Simulation summary

| Compound | Space group | System | Theory | Remark | Result |
|---|---|---|---|---|---|
| alpha-quartz silica | P3_221, no. 154 | H_i–Al_Si center, total magnetic moment 1 μB for q = -1 and 0 μB for q = -2 | DD-r2SCAN | one charge is never the lowest (negative U); the pair isn't bound at some charges | mass-weighted displacement ΔQ between charge states -1 and -2 4.51 amu^½ Å; ΔR_max between charge states -1 and -2 1.29 Å |
| ZB gallium arsenide | - | V_As–O_As center, spin magnetic moments of 1 and 0 μB in charge states +1 and 0, respectively, metastable in charge state +1 | r²SCAN | one charge is never the lowest (negative U); one vibration describes it poorly; from an extrapolated curve; such values missed their lab check | Huang–Rhys factor in charge state +1, starting from the geometry of charge state 0 39 |